{"compound": "NiMnSbO6", "space_group": "P-31c", "method": "r2SCAN+U", "g(E_F) [per eV per atom]": 0.41}
{"compound": "Ti3Pt2Zn2", "space_group": "Cmmm", "method": "r²SCAN", "g(E_F) [per eV per atom]": 0.48}
{"compound": "LaCuGe2", "space_group": "Cmcm", "method": "r²SCAN", "g(E_F) [per eV per atom]": 0.27}
{"compound": "CaSc3Pt4", "space_group": "P4/mmm", "method": "r²SCAN", "g(E_F) [per eV per atom]": 0.49}
{"compound": "VPdPt", "space_group": "Imm2", "method": "r²SCAN", "g(E_F) [per eV per atom]": 0.57}
{"compound": "La6FeAl2", "space_group": "P-62m", "method": "r²SCAN", "g(E_F) [per eV per atom]": 0.67}
{"compound": "Mg4Au3Bi", "space_group": "R-3m", "method": "r²SCAN", "g(E_F) [per eV per atom]": 0.26}
{"compound": "YMgAg6", "space_group": "C2/m", "method": "r²SCAN", "g(E_F) [per eV per atom]": 0.40}